Computed values

PBE gives tetragonal HfZrO₄ (hafnium zirconium oxide) (P4̄m2) (+1% biaxial strain in the (110) plane) a volume of 12 Å³ per atom. PBE gives tetragonal LaGaCuS₄ (lanthanum gallium copper sulfide) (I4mm) (at 15 GPa) a density of states within about 0.2 eV of the Fermi level of 0.371 states/eV per atom. LDA predicts that trigonal SnO₂ (tin oxide) (P3₂21) has an elastic constant C11 of 25.30 GPa, an elastic constant C12 of 34.48 GPa, an elastic constant C13 of 17.22 GPa, an elastic constant C33 of 32.14 GPa and an elastic constant C44 of -11.38 GPa. PBEsol gives trigonal CdHg₇S₆Te₂ (P3m1) a density of 7.406 g/cm³, a mean distance to the nearest neighbour of 2.573 Å, a lattice constant a of 4.258 Å, a lattice constant c of 28.04 Å and a mean distance from the Hg site to its 4 nearest neighbours of 2.630 Å. PBE predicts that 4H-SiC (P6₃mc) (at 5 GPa) has a calculated band gap of 2.2 eV. In experiments on SiC (4H, P63mc) at ambient pressure, the band gap is 3.27 eV (indirect). PBE gives trigonal TaMoS₂Se₂ (P3m1) (-1.5% biaxial strain in the (0001) plane) a density of states within about 0.2 eV of the Fermi level of 0.429 states/eV per atom. SCAN gives rhombohedral RuCoSi₄ (ruthenium cobalt silicide) (R3̄m) a density of states within about 0.2 eV of the Fermi level of 0.319 states/eV per atom. SevenNet-l3i5 (machine-learned potential) predicts that trigonal Cd₂HgZnS₄ (cadmium mercury zinc sulfide) (P3m1) has a volume of 25 Å³ per atom. PBEsol gives rhombohedral TiCrC₂ (titanium chromium carbide) (R3̄m) a volume of 9 Å³ per atom. LDA gives GaAl4P4As (R3m) (at 8 GPa) an electron effective mass of 0.31 electron masses. PBE predicts that monoclinic YLuF₆ (yttrium lutetium fluoride) (P2/m) (remark: doubtful) has a hole mass (harmonic mean over directions) of 2.216 m_e. r²SCAN+D3(BJ) predicts that rhombohedral AsCl₃ (R3̄) (at 1 GPa) has a hole mass (harmonic mean over directions) of 1.836 m_e.